First-principles data

* Y8GeTe3S3 (#166): r²SCAN+rVV10 lightness (L*) 66, CIELAB a* (+ red, − green) 2, b* value 10, CIE 1976 a,b chroma 10
* Mn5TiO12 (C2/m): r²SCAN+U+rVV10 principal EFG component Vzz at the Ti site 5.31 ×10²¹ V/m², EFG asymmetry parameter η at the Ti site 0.00, magnitude of the Ti quadrupole coupling constant 31.7 MHz, position of the highest-frequency peak in the titanium NQR spectrum 6.80 MHz
* EuCo3O6 (#12): r²SCAN+U distance between the nearest cobalt and oxygen atoms 1.91 Å, distance between the nearest europium and oxygen atoms 2.33 Å
* Zn2GeSiP4 (#82): r²SCAN CBM effective mass 0.59 m_0
* Sr2MgPd2 (#12): r²SCAN absorptive part of the interband relative permittivity at 0.5 eV 71, absorptive part of the interband relative permittivity at 0.75 eV 44, absorptive part of the interband relative permittivity at 1 eV 30, absorptive part of the interband relative permittivity at 1.25 eV 20, absorptive part of the interband relative permittivity at 1.5 eV 16, absorptive part of the interband relative permittivity at 2 eV 9.9
* Hf5Co4In (#123): r²SCAN mean atoms-in-molecules (AIM) charge on Hf 1.26 e, mean atoms-in-molecules (AIM) charge on Co -1.36 e, mean atoms-in-molecules (AIM) charge on In -0.85 e
* Ag2Cl2F (Cc): r²SCAN Ag 4d PDOS per atom integrated over occupied states 9.7, barycentre of the filled part of the Ag 4d band referenced to the Fermi energy -2.56 eV, Cl 3p PDOS per atom integrated over occupied states 5.5, barycentre of the filled part of the Cl 3p band referenced to the Fermi energy -3.15 eV, F 2p PDOS per atom integrated over occupied states 5.7, barycentre of the filled part of the F 2p band referenced to the Fermi energy -3.14 eV
* Zn2AuInS4 (#121): r²SCAN shifted to the HSE06 gap ordinary-ray index of refraction at a wavelength of 589 nm 2.72, index of refraction along c at a wavelength of 589 nm 2.83
* RhCu3Zn6 (#11): r²SCAN ρλ along the worst axis 18.1 ×10⁻¹⁶ Ω m²
* Sc3RhInAl2Ge2 (#38): r²SCAN principal EFG component Vzz at the Al site -2.84 ×10²¹ V/m², EFG asymmetry parameter η at the Al site 0.53, magnitude of the Al quadrupole coupling constant 10.1 MHz, position of the highest-frequency peak in the aluminum NQR spectrum 2.88 MHz, principal EFG component Vzz at the Ge site -6.39 ×10²¹ V/m², EFG asymmetry parameter η at the Ge site 0.55
* Y3CuGeS7 (#173): r²SCAN Y 4d PDOS per atom integrated over occupied states 1.7, Cu 3d PDOS per atom integrated over occupied states 9.7, normalized first moment of the occupied Cu 3d projected density of states about the VBM -1.77 eV, Ge 4s PDOS per atom integrated over occupied states 1.2, normalized first moment of the occupied Ge 4s projected density of states about the VBM -10.38 eV, Ge 4p PDOS per atom integrated over occupied states 2.2
* Na2Pa2HfSe6 (C2/m): r²SCAN+rVV10 D(EF) with spin-orbit interaction 0.63 per eV per atom
* PuSi (#62): r²SCAN ΔHf -0.7 eV/atom
* Sc2ZrCo (#123): r²SCAN lightness (L*) 78, CIELAB a* (+ red, − green) -3, b* value 3, CIE 1976 a,b chroma 5
* C15H13ClN2O (#4): r²SCAN+rVV10 effective mass of electrons at an angle of 15° to the normal of the ab plane 6.8 m_0, b-axis electron effective mass 8.8 m_0, electron m* at 15° relative to the a axis 35 m_0
* TlBa2LaF8 (#119): r²SCAN ab-plane hole mass 2.8 m_0
* Sc4In2O (#139): r²SCAN C11 163 GPa, C12 57.0 GPa, C13 41.0 GPa, C33 148 GPa, C44 25.1 GPa, C66 78.2 GPa
* Bi2CrO6 (#41): r²SCAN CBM effective mass 1.30 m_0
* CrFeNi (#107): r²SCAN lightness (L*) 81, CIELAB a* (+ red, − green) 1, b* value 3, CIE 1976 a,b chroma 3
* LaScAs2 (R-3m): r²SCAN distance between the nearest scandium and arsenic atoms 2.82 Å, distance between the nearest lanthanum and arsenic atoms 3.04 Å
* Hf2AuZn6 (#164): r²SCAN incompressibility 117 GPa
* Sr4GdBiO8 (P2/m): r²SCAN average QTAIM atomic volume of Sr 17.0 Å^3, average QTAIM atomic volume of Gd 14.6 Å^3, average QTAIM atomic volume of Bi 14.1 Å^3, average QTAIM atomic volume of O 15.9 Å^3
* ScGa2 (#191): r²SCAN ΔHf -0.6 eV/atom
* Cs2CeF6 (P-3m1): HSE calculated Eg (direct) 5.48 eV, calculated SOC-corrected band gap 5.29 eV, calculated lowest direct bandgap including spin-orbit interaction 5.29 eV
* C16H18Cu3N2O18P4 (P-1): r²SCAN+rVV10 mean atoms-in-molecules (AIM) charge on N -1.37 e, mean atoms-in-molecules (AIM) charge on H 0.28 e, mean atoms-in-molecules (AIM) charge on Cu 1.28 e, mean atoms-in-molecules (AIM) charge on C 0.27 e, mean atoms-in-molecules (AIM) charge on P 3.62 e, mean atoms-in-molecules (AIM) charge on O -1.39 e
* CaI2·8H2O (#2): r²SCAN+rVV10 principal EFG component Vzz at the Ca site -1.60 ×10²¹ V/m², EFG asymmetry parameter η at the Ca site 0.84, magnitude of the Ca quadrupole coupling constant 1.58 MHz, position of the highest-frequency peak in the calcium NQR spectrum 0.313 MHz
* YScRuIr (F-43m), 193Ir Mössbauer spectrum: r²SCAN isomer shift (IS) at the Ir site relative to Ir metal 1.31 mm/s, Mössbauer quadrupole splitting of iridium 0.00 mm/s
* AgAu4Bi (#216): r²SCAN absorptive part of the interband relative permittivity at 0.5 eV 113, absorptive part of the interband relative permittivity at 0.75 eV 96, absorptive part of the interband relative permittivity at 1 eV 49, absorptive part of the interband relative permittivity at 1.25 eV 21, absorptive part of the interband relative permittivity at 1.5 eV 12, absorptive part of the interband relative permittivity at 2 eV 18
* Mg4Ga2Sn3 (#2): r²SCAN Sn 5p PDOS per atom integrated over occupied states 3.2, barycentre of the filled part of the Sn 5p band referenced to the Fermi energy -2.99 eV
* Ba2GaAlTe5 (#36): r²SCAN+rVV10 principal EFG component Vzz at the Ga site 2.91 ×10²¹ V/m², EFG asymmetry parameter η at the Ga site 0.64, magnitude of the Ga quadrupole coupling constant 12.1 MHz, position of the highest-frequency peak in the gallium NQR spectrum 6.42 MHz, principal EFG component Vzz at the Al site 0.72 ×10²¹ V/m², EFG asymmetry parameter η at the Al site 0.98
* CaRhSn2 (#63): r²SCAN distance between the nearest rhodium and tin atoms 2.72 Å, distance between the nearest calcium and rhodium atoms 3.01 Å
* Rb2CuPS4 (#70): r²SCAN+rVV10 energy separation between the two highest valence bands 0.07 eV